Relaxed structures from a DFT study of Si on Al's site near the interface of amorphous Al2O3 on amorphous InGa3Zn2O8

They can include metastable forms and reference structures, such as a clean host or a free molecule. Learned potentials proposed many of the starting structures, and made any amorphous part.

A periodic cell (Al103Ga60In20O316SiZn40, charge +1), relaxed in HSE06:
540
Lattice="11 11 0 -11 11 0 0 0 25.3497" pbc="T T T"
Ga -2.634 3.937 0.216
O -3.141 9.363 0.222
O 7.862 9.359 0.224
Ga -2.634 14.936 0.219
O 0.27 9.903 0.278
O 0.279 20.898 0.273
In 2.53 3.893 0.392
In 2.528 14.901 0.398
O -5.395 7.194 0.692
O 5.612 7.188 0.712
Zn -3.486 11.302 0.694
Zn 7.53 11.303 0.692
Zn -7.41 11.686 0.676
Zn 3.58 11.688 0.666
Ga -1.424 9.087 0.926
Ga -5.463 16.235 0.94
Ga 5.541 16.241 0.942
Ga -1.419 20.082 0.923
Ga 3.429 7.328 0.977
Ga 3.447 18.335 0.977
O -2.064 5.494 1.141
O 3.681 5.462 1.115
O -2.058 16.49 1.143
O 3.685 16.466 1.119
In -0.033 6.193 1.229
O 1.504 7.716 1.174
O -5.217 14.181 1.194
O 5.788 14.19 1.194
In -0.028 17.189 1.232
O 1.516 18.712 1.173
O -2.021 2.863 1.595
O -2.024 13.859 1.598
O 0.34 0.998 1.729
Zn -0.072 2.886 1.651
O 3.27 10.135 1.748
O 0.335 11.998 1.731
O -8.034 13.311 1.675
O 2.964 13.311 1.67
Zn -0.074 13.886 1.652
O -7.721 10.131 1.754
Zn -9.561 9.685 1.883
Zn 1.432 9.689 1.887
O -2.03 10.54 2.147
O 8.978 10.539 2.139
O -4.729 11.353 2.198
O 6.281 11.358 2.19
O -1.129 7.8 2.329
O 0.731 15.489 2.345
O -1.126 18.798 2.328
O 0.718 4.493 2.35
Ga -4.961 13.099 2.615
Ga 6.044 13.102 2.61
O -7.068 7.823 2.749
O 3.924 7.823 2.74
O -5.015 5.522 2.779
Zn -2.702 6.425 2.761
O -5.016 16.51 2.777
Zn -2.698 17.414 2.766
O -3.761 8.009 3.104
O 7.244 8.002 3.1
Ga -0.716 11.39 3.124
Ga 10.289 11.387 3.121
Zn -2.329 3.69 3.264
Ga -5.392 7.294 3.323
Ga 5.607 7.29 3.292
Zn -2.327 14.674 3.275
Ga -7.152 9.895 3.463
Ga 3.843 9.898 3.454
In -3.72 10.014 3.476
In 7.284 10.008 3.462
Ga -8.183 13.027 3.456
Ga 2.819 13.028 3.454
O 0.366 9.845 3.592
O 0.371 20.844 3.589
O 0.948 6.745 3.905
O -3.727 13.444 3.945
O -6.354 13.548 3.86
O 4.65 13.55 3.852
O 7.277 13.455 3.937
Zn -6.231 15.582 3.899
Zn 4.766 15.585 3.895
O 0.946 17.741 3.9
Ga -0.298 8.088 3.966
Ga -0.294 19.088 3.963
Ga 1.251 4.838 4.076
O -8.136 11.37 4.15
O 2.861 11.372 4.146
Ga 1.254 15.833 4.077
O -0.994 1.826 4.283
O -2.309 5.251 4.3
Zn 2.808 7.145 4.281
O -1.001 12.828 4.289
O -2.311 16.239 4.305
Zn 2.802 18.145 4.284
O -5.587 9.767 4.402
O 5.415 9.77 4.382
O 1.75 2.965 4.576
O 1.753 13.967 4.575
O 3.098 5.215 4.664
O 3.099 16.219 4.663
O -8.049 8.923 5.015
O 2.952 8.926 5.008
O -2.399 10.67 4.971
O 8.602 10.675 4.954
O 5.127 7.221 5.125
Zn -9.41 10.339 5.113
Zn 1.589 10.34 5.113
O -5.868 7.223 5.15
Ga -2.699 12.518 5.216
Ga 8.306 12.524 5.202
O -0.965 8.029 5.648
Ga -5.528 13.461 5.563
Ga 5.476 13.468 5.555
O -5.1 15.265 5.62
O 5.901 15.271 5.615
O -0.96 19.038 5.646
Zn -0.29 2.913 5.843
O 0.523 4.708 5.824
O 0.52 15.708 5.823
Ga 4.61 8.852 5.944
Zn -0.303 13.917 5.859
Ga -6.4 8.851 5.966
O -4.364 12.171 6.131
O 6.646 12.184 6.129
In -3.193 4.984 6.195
In -3.193 15.975 6.206
Zn 4.814 5.868 6.401
Zn 4.802 16.862 6.415
O -2.241 2.866 6.489
In 2.444 3.875 6.502
O -2.249 13.856 6.504
In 2.435 14.87 6.511
Zn -0.256 6.341 6.595
Zn -0.255 17.343 6.595
In -1.895 9.575 6.717
In 9.111 9.583 6.7
O 0.592 10.294 6.714
O -6.96 13.445 6.745
O 4.045 13.452 6.734
O 0.602 21.311 6.719
O -6.473 10.439 7.002
O 4.541 10.439 6.976
O 7.1 9.185 7.243
O -3.914 9.179 7.256
Ga -4.701 10.823 7.376
Ga 6.306 10.825 7.364
O 0.961 2.487 7.451
O -1.819 5.717 7.474
O 1.307 7.057 7.534
O 0.952 13.484 7.45
O -1.823 16.733 7.471
O 1.297 18.081 7.521
O 3.634 5.089 7.73
O -4.695 6.003 7.662
O 3.615 16.094 7.736
O -4.694 17.019 7.652
O -6.786 8.042 7.777
O 4.229 8.047 7.755
Ga 0.853 8.76 7.803
Zn -9.47 11.623 7.76
Zn 1.497 11.62 7.756
Ga 0.854 19.779 7.813
O -2.142 11.262 8.104
O 8.865 11.281 8.071
Ga 4.436 12.916 8.44
O -0.892 8.858 8.489
Ga -6.561 12.925 8.455
In -2.965 13.215 8.491
In 8.029 13.218 8.454
O -0.895 19.911 8.512
Ga 3.865 9.779 8.645
Zn 2.911 6.724 8.673
Ga -7.136 9.772 8.671
O -4.887 12.158 8.71
O 6.117 12.157 8.701
Zn 2.861 17.697 8.707
In -4.837 7.818 8.781
In 6.184 7.828 8.77
O 2.055 9.493 8.936
O -7.858 11.748 8.91
O 3.144 11.725 8.868
Ga -5.563 15.837 8.933
Ga 5.436 15.826 8.945
O -8.95 9.514 8.954
O -3.887 3.977 9.08
O -3.891 14.99 9.054
Ga 0.35 2.73 9.203
Zn -2.252 5.142 9.238
Ga 0.361 13.742 9.219
Zn -2.224 16.131 9.239
O -1.357 14.221 9.545
O -1.366 3.206 9.555
O 5.463 9.685 9.633
O 4.475 14.292 9.648
O 0.253 0.876 9.715
O -5.542 9.683 9.662
O 0.256 11.876 9.709
O -6.529 14.304 9.662
Ga 9.603 10.911 9.762
Ga -1.41 10.955 9.812
O 1.569 3.939 9.893
Ga -1.517 7.926 9.932
O 1.594 14.949 9.863
Ga -1.499 18.909 9.933
O -6.14 6.291 9.969
O 4.843 6.303 9.953
O -3.223 7.291 9.965
O -3.218 18.308 9.973
O -0.939 6.253 10.386
Zn 1.93 11.035 10.352
Zn -9.075 11.057 10.381
O -0.92 17.238 10.36
Zn -4.712 11.243 10.571
Zn 6.281 11.225 10.563
O -2.79 12.021 10.58
O 8.213 11.965 10.568
O 2.164 6.936 10.68
O 2.127 17.896 10.664
Ga 3.078 3.351 10.846
Ga 3.073 14.338 10.831
O -1.219 9.478 11.01
O -1.209 20.472 11.008
In 0.768 5.477 11.124
In 0.725 16.39 11.213
O -8.062 9.821 11.405
O 2.979 9.807 11.365
O 2.447 12.736 11.519
In -1.924 2.569 11.639
O -8.587 12.787 11.583
Zn -3.192 6.316 11.741
Ga 4.401 6.394 11.749
In -1.844 13.608 11.69
Zn -3.193 17.313 11.745
Ga 4.412 17.358 11.764
Ga 2.191 19.269 11.92
O -0.136 3.675 12.036
Ga 2.205 8.309 11.962
O 3.556 15.652 12.046
O -2.831 4.443 12.128
O 3.522 4.686 12.052
O -5.683 12.025 12.078
O 5.329 12.015 12.078
O -0.017 14.542 12.085
O -2.812 15.461 12.143
O -4.943 6.899 12.423
O 6.047 6.93 12.402
Zn 3.668 11.174 12.54
Zn -7.281 11.111 12.588
O -0.711 12.061 12.819
Ga 1.065 12.533 12.796
O -0.684 1.175 12.851
Ga 1.111 1.508 12.883
Ga -1.159 9.09 12.863
Ga -1.154 20.072 12.85
O 3.487 7.462 13.022
O -2.519 7.838 12.968
O 0.603 8.24 13.001
O 3.498 18.465 12.998
O -2.518 18.834 12.974
O 0.625 19.32 13.009
O 0.675 16.643 13.31
O 0.617 5.561 13.375
Ga 6.181 12.847 13.432
Ga -4.804 12.863 13.418
Ga -4.276 8.239 13.543
Ga 6.727 8.245 13.547
O 1.957 11.044 13.519
Si 0.033 4.061 13.612
O -8.985 11.102 13.605
O -2.964 13.109 13.619
O 8.034 13.141 13.637
O -4.996 14.671 13.686
O 5.975 14.659 13.686
Al -3.217 4.08 13.801
Zn 4.158 4.187 13.77
O -4.46 10.029 13.79
O 6.584 10.041 13.801
Al -3.16 15.094 13.835
Zn 4.095 15.128 13.783
Al 0.161 15.059 13.857
O 1.387 13.786 14.041
O 1.184 2.967 14.052
Al 0.695 7.035 14.333
Al 0.726 18.057 14.292
O -1.268 10.018 14.444
O 9.734 10.041 14.413
O -1.327 4.037 14.51
Ga -1.548 11.943 14.578
Ga 9.458 11.953 14.599
O -1.46 15.025 14.599
O -3.46 5.564 14.8
Al -7.239 7.496 14.837
O -3.488 16.609 14.799
Al 3.76 7.501 14.863
O 4.223 16.702 15.031
O 4.227 5.707 15.052
O -5.199 7.597 15.105
O 5.792 7.615 15.105
O -7.591 9.297 15.115
O 3.4 9.305 15.102
O -5.485 12.359 15.118
O 5.545 12.359 15.143
Al -8.941 10.478 15.236
Al 2.039 10.479 15.158
O 2.103 6.772 15.282
Al -4.519 10.841 15.325
Al 6.507 10.84 15.338
O 2.114 17.813 15.292
O -0.653 18.291 15.326
O -0.674 7.278 15.36
O 3.289 3.429 15.48
O 3.329 14.432 15.526
Al -5.097 5.777 15.625
Al -5.095 16.795 15.641
Al -2.21 17.496 15.74
Al -2.251 6.522 15.787
Al 1.509 13.513 15.82
O -0.417 1.928 15.876
Al 1.468 2.548 15.885
Al 2.588 5.129 15.912
O -2.924 11.38 15.902
O 8.107 11.374 15.916
O -0.431 12.91 15.87
O 0.854 15.297 15.862
Al 2.554 16.131 15.869
Al -1.024 20.005 15.918
Al -1.016 9.008 15.964
O 0.719 9.647 16.04
O -2.707 8.254 16.099
O -8.688 12.008 16.054
O 2.336 11.959 16.053
O -2.695 19.228 16.095
O 0.687 20.675 16.061
O 0.882 4.287 16.177
Al -6.192 13.7 16.165
Al 4.832 13.704 16.186
Al -1.062 3.589 16.422
Al -1.144 14.565 16.382
O -5.231 9.799 16.529
O 5.782 9.803 16.532
O -5.145 15.123 16.484
O 5.876 15.127 16.495
Al -4.373 8.222 16.749
Al 6.638 8.217 16.749
Al 4.115 9.369 16.742
Al -6.889 9.343 16.77
O -2.801 2.872 16.912
O -1.918 5.167 16.902
O -1.954 16.183 16.934
O -6.884 7.631 17.028
O 4.096 7.653 16.998
O -2.837 13.871 16.959
O -4.188 6.373 17.144
O -4.25 17.378 17.18
Al -3.583 4.408 17.349
Al -3.62 15.416 17.367
Al -2.954 12.208 17.475
Al 8.07 12.222 17.481
O 2.729 5.315 17.646
O -8.084 10.215 17.592
O 2.96 10.204 17.647
O 2.648 16.297 17.611
O -6.611 12.952 17.664
O 4.398 12.951 17.675
O 1.629 2.542 17.837
Al 1.214 9.627 17.774
O 1.633 13.577 17.766
Al 1.172 20.625 17.8
Al -8.238 12.038 17.936
Al 2.772 12.033 17.92
O -0.718 9.125 18.095
O -0.717 20.121 18.144
O -0.611 3.463 18.246
Al 2.959 6.991 18.169
O 1.492 7.962 18.237
O -0.583 14.481 18.191
Al 2.932 17.966 18.151
O 1.486 18.96 18.238
Al 1.278 4.356 18.267
O -4.375 11.609 18.331
O 6.639 11.629 18.328
Al 1.274 15.339 18.351
O -4.081 8.519 18.477
O 6.934 8.536 18.474
O -1.537 11.825 18.462
O 9.462 11.827 18.493
Al 0.02 12.814 18.526
Al 0.021 1.816 18.597
O 0.215 5.739 18.59
O -10.021 11.212 18.619
O 0.991 11.223 18.574
O 0.211 16.737 18.594
Al -3.649 6.824 18.934
Al -3.66 17.834 18.942
Al -1.429 5.059 18.977
Al -0.15 7.439 18.958
Al -1.446 16.067 18.955
Al -0.163 18.441 18.967
O -3.382 4.78 19.068
O -1.906 6.866 19.068
O -3.403 15.782 19.084
O -1.916 17.867 19.084
Al -5.767 12.545 19.208
Al 5.233 12.556 19.218
Al -1.435 10.266 19.331
Al -4.535 10.047 19.412
Al 6.474 10.067 19.393
Al 9.558 10.262 19.361
O -6.215 9.358 19.606
O 4.817 9.361 19.642
O -7.5 11.923 19.662
O 3.492 11.936 19.671
O 3.562 6.821 19.793
O 3.554 17.789 19.771
O 1.965 4.266 20.051
O -4.949 6.429 20.077
O 6.054 6.44 20.098
O -4.944 13.903 20.132
O 6.063 13.913 20.132
O 1.973 15.251 20.072
O -2.927 10.098 20.205
O 8.059 10.088 20.226
O 0.572 12.908 20.238
O 0.564 1.895 20.299
Al -9.927 11.148 20.506
Al 1.086 11.162 20.468
Al -4.769 15.695 20.527
Al 6.231 15.695 20.527
Al -6.008 7.833 20.601
Al 5.004 7.841 20.64
O -8.814 9.74 20.593
O 2.191 9.747 20.583
O -5.191 11.452 20.622
O 5.815 11.467 20.619
O -1.124 4.713 20.696
O 0.279 7.501 20.677
Al -7.134 10.46 20.674
Al 3.869 10.466 20.675
O -1.129 15.705 20.678
O 0.275 18.495 20.683
Al 3.03 5.498 20.809
O -0.459 10.335 20.761
Al 3.033 16.495 20.824
O -0.476 21.333 20.797
Al 1.409 3.062 21.237
Al 1.396 14.036 21.246
O 4.454 4.595 21.383
O 4.458 15.594 21.387
Al 0.146 5.833 21.544
Al 1.822 8.157 21.53
O -4.652 8.63 21.519
Al -4.333 12.808 21.479
Al 6.668 12.816 21.484
Al 0.134 16.826 21.538
Al 1.814 19.149 21.534
O 6.346 8.602 21.597
O 1.903 6.266 21.922
O -7.312 8.211 21.863
O 3.686 8.231 21.883
Al -3.29 9.589 21.867
Al 7.704 9.579 21.89
O 1.894 17.254 21.926
O -3.728 4.884 22.028
O -2.66 13.351 21.97
O 8.341 13.353 21.977
O -3.732 15.878 22.033
Al -2.046 4.219 22.15
Al -2.047 15.216 22.143
O -8.228 13.445 22.246
O -9.899 11.38 22.298
O 1.1 11.413 22.261
O 2.772 13.452 22.253
O 0.528 4.01 22.398
O 0.505 14.989 22.392
O -6.997 10.935 22.476
O 4.006 10.942 22.476
Al -0.281 10.187 22.579
Al -6.778 14.379 22.649
Al -0.288 21.172 22.608
O -1.812 9.066 22.703
Al 4.221 14.383 22.656
O -1.817 20.058 22.725
O -1.119 6.044 22.777
O -3.8 11.109 22.831
O 7.196 11.108 22.843
O -5.293 13.439 22.84
O 5.71 13.451 22.842
O -1.129 17.032 22.773
O 0.903 8.838 23.033
Al -8.428 11.825 23.044
Al 2.569 11.825 23.036
O 0.899 19.815 23.038
Al -4.347 5.777 23.435
O -5.912 6.41 23.402
O 5.082 6.41 23.421
Al -4.352 16.774 23.438
Al -1.669 7.488 23.539
Al -6.709 7.925 23.466
Al 4.291 7.928 23.48
Al -5.532 10.822 23.504
Al 5.465 10.816 23.515
Al -2.468 12.371 23.46
Al 8.528 12.366 23.463
Al -1.672 18.473 23.548
O -1.674 3.777 23.938
O -0.968 11.482 23.862
O 10.025 11.48 23.878
O -1.68 14.768 23.938
O -3.344 7.125 24.013
O -3.344 18.113 24.031
Al 0.091 3.981 24.063
O -5.523 9.152 24.103
O 5.465 9.155 24.138
Al 0.085 14.973 24.063
O -6.889 14.478 24.409
O 4.111 14.486 24.414
O -8.031 8.035 24.63
O 2.96 8.034 24.634
O -8.841 11.565 24.699
O 2.147 11.556 24.687
O -4.304 4.597 24.823
Al 1.124 8.402 24.776
Al -5.233 13.588 24.763
Al 5.765 13.592 24.765
O -4.308 15.588 24.824
Al 1.131 19.39 24.779
O -5.821 11.856 24.902
O 5.171 11.865 24.901
O -3.418 12.905 24.862
O 7.581 12.912 24.864
O 0.97 5.156 25.017
O -0.664 7.717 24.986
Al -4.349 8.198 25.041
O 0.968 16.153 25.01
O -0.66 18.707 24.99
O 0.566 2.603 25.062
Al 6.65 8.193 25.053
O 0.561 13.6 25.064
Al 0.445 0.758 25.216
Al 0.438 11.757 25.215
